Computed values

Task: estimate the HSEsol result for triclinic Ge₁₄Mg₁₃PSb₂₇Zn (No. 1) (anion: P).
Answer: ΔE_rxn for hydrolytic decomposition yielding PH₃ -1.69 eV per H₂O